an isolated slab with 6 metal-atom layers built from bulk P21/c HfO2 in the (-111) orientation (no surface passivation, Ba incorporated on Hf sites of the second cation layer from the top, 1 per 44 Å² cell along with 1 oxygen vacancy) was studied in r2SCAN+rVV10 (remark: this method missed its lab check), where its segregation energy from the film's middle (negative if favorable) equals -0.432 eV per Ba.